Computed values

Compound, Case, Functional, Remark, Result
gaseous RuO3, name: ruthenium trioxide, PBE0-D3(BJ)//ωB97X-D3(BJ), not checked against measurements, VEA 2.78 eV; electron affinity (adiabatic) 3.14 eV
one Xe atom on free-standing monolayer h-BN with a six-atom hole (one ring) whose 6 rim atoms each carry one H, -, HSE06-D3(BJ) on r2SCAN+rVV10 geometries, "r2SCAN+rVV10 missed its lab check on the few such cases measured; partly strain, at r2SCAN+rVV10's lattice constant", permeation TS energy (gas-phase reference) 2.93 eV; penetration barrier relative to the physisorption minimum 3.12 eV
gaseous dichlorobis(cyclopentadienyl)titanium (TiCp2Cl2), "C atom (bonded to H, 2 C and Ti; one of 10 alike), free molecule", RPBE ΔSCF on r2SCAN+rVV10 geometries, -, binding energy Eb of the carbon 1s level with respect to the vacuum level on a scale anchored to one measured peak 290.41 eV; ΔEB(C 1s) relative to C bound to 4 H in CH4(g) -0.43 eV
"vacancy-compensated Tm-doped Hf0.5Zr0.5O2 (monoclinic, P21/c) with 18.8% Tm on cation sites and 4.69% vacancies on O sites", "fully relaxed Hf13Zr13Tm6O61 supercell, one special quasi-random structure", GGA-PBEsol, not checked against measurements, average high-frequency dielectric constant ε∞ 4.88